Computed values

Formula, Symmetry, Theory, Result
PtV2S6, C2/m, r2SCAN+SOC, electronic density of states near the Fermi level (within about 0.2 eV) 0.171 states/eV per atom
CdHg3S4, I-42m, r2SCANh, theoretical bandgap energy 0.73 eV